## LuAP [R3c]
LDA results
calculated bandgap: 5.28 eV

## ScLuIn2O6 (scandium lutetium indium oxide) [I-42m]
SevenNet-l3i5+D3(BJ) (machine-learned potential) results
remark: without LO-TO splitting
highest phonon wavenumber at q = 0 (without LO–TO splitting): 901 cm-1

## Fe2OF3 [Cmcm], +1% (001) biaxial strain
SCAN results
remark: not the ground state
net magnetization: 1.50 μB per atom

## Ca2TiSnO6 (calcium titanium tin oxide) [I4/m]
PBEsol results
volume: 11.8 Å3/atom